Calculated properties

The (11-20) face of Ga4AlP5 (#160) (3.8 Å thin film) was studied in PET-OMat-S (machine-learned potential), where its γ_surf equals 0.61 J/m^2.